Calculated properties

Task: estimate the r2SCAN meta-GGA result for orthorhombic Y₂CoRh₃B₄C₂ (C222, no. 21).
Answer: Co–neighbour distance averaged over the 4 closest atoms 2.094 Å

Task: estimate the DFT (PBEsol) result for orthorhombic Yb₂CoNi₃Si₄ (C222, no. 21).
Answer: Co–neighbour distance averaged over the 4 closest atoms 2.255 Å

Q: What does DFT (PBEsol) give for orthorhombic Ca₃MnCo₂Ru₃P₆ (F222, no. 22)?
A: The Co–neighbour distance averaged over the 4 closest atoms is 2.290 Å.

Q: What does DFT (PBEsol) give for orthorhombic Eu₂Co₃RuSi₄ (C222, no. 21)?
A: The Co–neighbour distance averaged over the 4 closest atoms is 2.271 Å.

Task: estimate the r2SCAN meta-GGA result for monoclinic Hf₂Zr₂CoRuSi₄ (Cm, no. 8).
Answer: Co–neighbour distance averaged over the 4 closest atoms 2.321 Å and Ru–neighbour distance averaged over the 4 closest atoms 2.370 Å